DFT results

DFT (LDA) gives substitutional antimony on the germanium site in Ge₂SiN₄ [I-42d] (1 in 8) (remark: doubtful: it includes the strain energy of another functional's geometry) a substitutional energy of 3.34 eV.

TPSS predicts that Se substituting for Bi in half-Heusler YNiBi [F-43m] (1 in 8) (remark: doubtful: it includes the strain energy of another functional's geometry) has a substitutional energy of -0.16 eV.

DFT-PBE gives Ga substituting for Si in Ge3Si [P-4m2] (1 in 8) (remark: doubtful) a substitutional energy of -0.01 eV.

DFT-r2SCAN predicts that substitutional titanium on the hafnium site in NaCl-type hafnium(IV) carbide (1 in 16) (remark: doubtful) has a substitutional energy of 0.63 eV.

DFT (LDA) predicts that V substituting for Ti in HfTiCl8 [P2] (1 in 4) (remark: doubtful: it includes the strain energy of another functional's geometry) has a substitutional energy of 2.46 eV.

SevenNet-l3i5+D3(BJ) (machine-learned potential) gives substitutional bromine on the sulfur site (site 1 of 4) in MoW₃S₈ [Pmm2] (1 in 16) a substitutional energy of 0.84 eV.

PBE+D3 predicts that In substituting for Mg (7-fold site) in Mg3Sb2 [P-3m1] (1 in 18) (remark: doubtful: it includes the strain energy of another functional's geometry) has a substitutional energy of 0.82 eV.

DFT-PBEsol predicts that substitutional chlorine on the tellurium site in GaLi₅N₂Te [P4/mmm] (1 in 4) has a substitutional energy of -1.37 eV.

SevenNet-l3i5 (machine-learned potential) predicts that substitutional cobalt on the platinum site in Ni₂PdPtSi₄ [Pm] (1 in 4) has a substitutional energy of 0.28 eV.

PBE+D3(BJ) predicts that substitutional tin on the aluminum site in AlInO₃ [R3c] (1 in 8) (remark: doubtful: it includes the strain energy of another functional's geometry) has a substitutional energy of 4.93 eV.

SevenNet-0 (machine-learned potential) predicts that substitutional hafnium on the tantalum site (site 1 of 2) in NbTaC [P2/m] (1 in 8) has a substitutional energy of -0.35 eV.

PBE+D3(BJ) gives Se substituting for P (next to 1 Al and 3 In) in InAl2P2As [P3m1] (1 in 8) (remark: doubtful: it includes the strain energy of another functional's geometry) a substitutional energy of 0.42 eV.

PET-MAD-S 1.6+D3(BJ) (machine-learned potential) predicts that substitutional silicon on the aluminum site in In₃AlP₄ [P-43m] (1 in 4) has a substitutional energy of 1.30 eV.

DFT-PBEsol gives substitutional sulfur on the tellurium site (next to 3 Cd and 1 Mg) in Cd₅MgSe₃Te₃ [P3m1] (1 in 9) a substitutional energy of -0.68 eV.

DFT-PBE gives substitutional cadmium on the lithium site in Pt₂Li [Fd-3m] (1 in 8) a substitutional energy of 0.50 eV.

PBE+D3(BJ) gives I substituting for Se (site 2 of 3) in Ti2SSe3 [P3m1] (1 in 12) a substitutional energy of 0.06 eV.